Calculated properties

compound; symmetry; functional; shear modulus G [GPa]; Young's modulus E [GPa]
Ca3Si2P4; #14; r²SCAN; 45; 109
Hf4NbN5; #87; PBEsol; 168; 423